Calculated properties

Formula & Case & Method & Remark & Result \\
\hline
an extra O atom in amorphous Ta50C25N25 & in one cell, at the most stable site, with nearby atoms Ta 1.99, Ta 2.01, Ta 2.21 Å away, without zero-point energy & RPBE on rescaled r2SCAN geometries & not checked against measurements; a most stable site has a host atom moved to another place, and a lower one may have been missed; a learned potential made the glass & solution energy E_sol at the lowest-energy site (per atom, referenced to triplet O2 gas) -3.59 eV \\
W(110)/a-HfO2/W(110) (+6.2 O/nm²) & O atom (bonded to 1 Al at 1.82 Å, 1 Hf at 2.05 Å and 1 W at 2.12 Å; bonded to the added Al; 1.3 Å outside the electrode's outer plane) at Al on W's site (in the electrode's outer plane) in a stack & PBEsol ΔSCF on r2SCAN geometries & atoms' shifts narrowly missed their lab check; one small model of the interface; the stack has a lower, rebuilt form & O 1s core-level shift relative to the same atom in the defect-free structure -0.26 eV; initial-state term of ΔEB(O 1s) relative to the same atom in the defect-free model -0.50 eV; final-state (screening) contribution to the O 1s binding energy shift relative to the same atom in the defect-free structure 0.24 eV \\